## B3 AlSb, Mo_i defect, chemical potentials referenced to the elemental phases
rev-vdW-DF2 with HSE06 band edges results
remark: a lower state may be missing; not checked against measurements
formation energy with the Fermi level at midgap: 2.78 eV
defect charge state q (EF at midgap): 0.00 e

## gas-phase dissociative electron attachment e⁻ + BMe2(OCH2CF3) → BMe(OCH2CF3) + CH3⁻
ωB97M-V//ωB97X-D3(BJ) results
remark: not checked against measurements
thermochemical threshold Eth(0 K): 4.46 eV

## corundum (Al2O3), O_i defect, spin magnetic moments of 1 and 0 μB in charge states +1 and 0, respectively
r2SCAN results
ΔQ (+1/0): 4.03 amu^½ Å
largest atomic displacement between the +1 and 0 charge states: 0.58 Å

## CaF2 (Fm-3m), O migration by the vacancy mechanism, path: the lowest for long-range travel, on F's site, paired with a vacancy of F, charge 0
PBEsol results
remark: not checked against measurements
E_mig: 1.00 eV
migration volume (positive if pressure raises the barrier): 0.7 Å3
lowest slope of migration energy vs. tensile biaxial strain in the (001) plane among hop orientations: -77 meV/%
biaxial strain sensitivity of the activation energy for migration, (001) plane, tension positive, signed maximum over orientations: 30 meV/%
min. dE_m/dε over orientations (uniaxial stress ∥ [110], tensile ε > 0): -45 meV/%
maximum strain derivative of the migration barrier over orientations, uniaxial stress along [110] (tensile strain positive): 8 meV/%

## regular O atom near the interface of amorphous Al2O3 on ZnO(11-20), 3.1 Å into the amorphous Al2O3 from interface 1, total charge +1, reaction: O-H → H on another O, sought towards the channel's middle
HISS + transition-state theory with a kT/h prefactor results
remark: one path at one site in one model; not checked against measurements
log10(kf/s⁻¹) with zero-point energy correction at 125 °C: -4.2
log10(kf/s⁻¹) with zero-point energy correction at 400 °C: 3.0
log10(k_reverse [s⁻¹]) at 125 °C, incl. ZPE: 3.7
log10(k_reverse [s⁻¹]) at 400 °C, incl. ZPE: 7.7

## Al on N's site in a stack of monoclinic ZrO2(010) between TiN(001) electrodes, 2.4 Å from the electrode's outer plane at interface 1, at a site bonded to 5 Ti, 9.2×10¹³ per cm²
HSE06 results
remark: one site in one model; the defect moves or rebonds away from this site; includes another atom's leaving its site
Bader partial charge of Al: 2.53 e

## aqueous-phase [Pt(C2H3N3)(OH)(H2O)2]+, square planar, singlet, ligand bound by 1 ring N, protonated at ring N; ligand, in any protonation state: 1,2,4-triazole
ωB97M-V/SMD//B3LYP-D4 with no outer waters results
energy of the highest occupied molecular orbital: -9.358 eV
energy of the lowest unoccupied molecular orbital (which may be diffuse): 0.540 eV
solvation free energy (continuum model): -321.0 kJ mol⁻¹
μ about the COM: 5.01 D

## gas-phase dissociative ionization e⁻ + Nb(OMe)2 → Nb(OMe) + OCH3⁺ (rearranged) + 2 e⁻
B2GP-PLYP-D3(BJ)//ωB97X-D3(BJ) results
remark: not checked against measurements
thermochemical threshold Eth(0 K): 12.55 eV